First-principles data

HSE06-D3(BJ)//r2SCAN+rVV10 run on (001) facet of CuCl2, reaction Cu* + Cl* + CH3COOH(g) → Cu(CH3COO)* + HCl(g) at a top Cu atom (originally bonded to 4 Cl), A = 1.67 nm² per surface cell (remark: not checked against measurements; a lower magnetic state may exist) finished: ΔE_uptake of the ligand = 0.65 eV
HSE06-D3(BJ)//r2SCAN+rVV10 run on alpha-AlF3 (01-12) slab with one surplus AlF3 formula unit on the surface, reaction Al* + PEt3(g) → Al(PEt3)* at the added Al atom (originally bonded to 5 F), A = 1.92 nm² per surface cell (remark: not checked against measurements; a state may be metastable) finished: ΔE_uptake of the ligand = -1.19 eV
HSE06-D3(BJ)//r2SCAN+rVV10 run on (111) facet of SrF2, reaction Sr(CH3COO)* + F* + CH3COOH(g) → Sr(CH3COO)2* + HF(g) at a top Sr atom (originally bonded to 7 F), A = 1.29 nm² per surface cell (remark: not checked against measurements) finished: ΔE_uptake of the ligand = 0.02 eV
ωB97M-V//r2SCAN+rVV10 run on fluorinated bixbyite In2O3(111), with 3.4 F per nm², reaction In* + N2H4(g) → In(N2H4)* at a top In atom (originally bonded to 3 O and 3 F), 1.78 nm² cell (remark: not checked against measurements; a state may be metastable) finished: ΔE_uptake of the ligand = -0.94 eV
ωB97M-V//r2SCAN+rVV10 run on GaF3(01-12) surface at a six-coordinate site, reaction Ga(NMe2)2* + F* + HNMe2(g) → Ga(NMe2)3* + HF(g) at a top Ga atom (originally bonded to 6 F), A = 2.01 nm² per surface cell (remark: not checked against measurements; a state may be metastable) finished: ΔE_uptake of the ligand = 0.08 eV
HSE06-D3(BJ)//r2SCAN+rVV10 run on beta-PbF2 (111), reaction PbH* + F* + SiH4(g) → PbH2* + SiH3F(g) at a top Pb atom (originally bonded to 7 F), A = 1.35 nm² per surface cell (remark: not checked against measurements; a state may be metastable; may include a rearrangement of the surface) finished: ΔE_uptake of the ligand = 0.20 eV
RPBE//r2SCAN+rVV10 run on fluorinated (-111) facet of m-ZrO2 carrying 18.0 F per square nanometre, reaction Zr(acac)2* + F* + Hacac(g) → Zr(acac)3* + HF(g) at a top Zr atom (originally bonded to 6 F; already out on the surface, 6.4 Å from its lattice site), on a reconstructed surface, cell area 1.33 nm² (remark: not checked against measurements; crowded by its periodic images; the surface has many rebuilt forms, and lower ones may exist; the surface is metastable, as it has a lower form) finished: ΔE_uptake of the ligand = 1.02 eV
RPBE//r2SCAN+rVV10 run on β-phase ZrF4(100) with a single added ZrF4 unit, reaction Zr(THF)* + THF(g) → Zr(THF)2* at the added Zr atom (originally bonded to 6 F), A = 1.54 nm² per surface cell (remark: not checked against measurements; a state may be metastable) finished: ΔE_uptake of the ligand = 0.19 eV
r2SCAN+rVV10 run on MgCl2(10-14), reaction Mg* + Cl* + Hdmae(g) → Mg(dmae)* + HCl(g) (dmae = 2-dimethylaminoethoxide) at a top Mg atom (originally bonded to 5 Cl), 1.56 nm² cell (remark: not checked against measurements) finished: ΔE_uptake of the ligand = -0.70 eV
RPBE//r2SCAN+rVV10 run on α-Al2O3(0001) slab with a fluorinated surface holding 10.2 F per nm², reaction Al(OH)2* + F* + H2O(g) → Al(OH)3* + HF(g) at a top Al atom (originally bonded to 3 F and 3 O), on a reconstructed surface, cell area 1.37 nm² (remark: not checked against measurements; a state may be metastable; the surface has many rebuilt forms, and lower ones may exist) finished: ΔE_uptake of the ligand = 0.15 eV
r2SCAN+rVV10 run on (110) facet of CuCl, reaction Cu* + CH3CN(g) → Cu(CH3CN)* at a top Cu atom (originally bonded to 3 Cl), A = 1.60 nm² per surface cell (remark: not checked against measurements; the whole slab distorted, so it may not be the real surface) finished: ΔE_uptake of the ligand = -0.97 eV
HSE06-D3(BJ)//r2SCAN+rVV10 run on HfF4 (100) with one HfF4 unit added, reaction Hf* + F* + HNMe2(g) → Hf(NMe2)* + HF(g) at the added Hf atom (originally bonded to 6 F), A = 1.52 nm² per surface cell (remark: not checked against measurements) finished: ΔE_uptake of the ligand = 0.72 eV